RPBE//r²SCAN+rVV10 run on α-cristobalite SiO₂(101) with a single-silanol surface concentration of 4.9 × 10¹⁴ cm⁻², reaction O-SiH2(OH)* + H2O → O-SiH(OH)2* + H2 (co-reactant's ligand exchange; following O-H* + SiH2(NEt2)2 → O-SiH2(NEt2)* + HNEt2 and then O-SiH2(NEt2)* + H2O → O-SiH2(OH)* + HNEt2; the grafted Si is bonded to one O of the surface), 1.63 nm² supercell (remark: not checked against measurements) finished: adsorption energy prior to reaction (negative values indicate binding) = -0.41 eV, energy of the separated products relative to the separated reactants = -0.86 eV, energy of the adsorbed products relative to the separated reactants, prior to desorption = -0.83 eV, volatile by-product desorption energy = -0.03 eV
rev-vdW-DF2//r²SCAN+rVV10 run on F-Si(100) surface (2×1, 1 F on each dimer atom), etch step (*Si)2(*SiF)SiF + H2O(g) → (*Si)2SiF(OH) + *SiHF (H2O breaking the Si-Si dimer bond), 1.18 nm² surface cell (remark: not checked against measurements) finished: pre-reaction adsorption energy (negative = favorable) = -0.55 eV
r²SCAN+rVV10 run on bare Ge(001)-2×1 surface, reaction InCl3(g) → InCl2* + Cl* (dissociative adsorption; the two halves go to neighbouring atoms of two dimers in one row) at whichever two nearby dimer atoms give the lowest path (bare Ge and bare Ge), 2.56 nm² surface cell (remark: not checked against measurements) finished: adsorption energy prior to reaction, negative for binding = -2.75 eV
r²SCAN+rVV10 run on β-Si₃N₄(0001) (NH₂: 6.0/nm², NH: 6.0/nm²), reaction N-SiH(NMe2)2* + NH2 → N-SiH(NMe2)(NMeCH2)* + NH3 (hydrogen abstraction by a radical; following N-H* + SiH(NMe2)3 → N-SiH(NMe2)2* + HNMe2; the grafted Si is bonded to one NH of the surface), 1.50 nm² supercell (remark: not checked against measurements; no other adsorption site was searched) finished: adsorption energy prior to reaction (negative values indicate binding) = -0.14 eV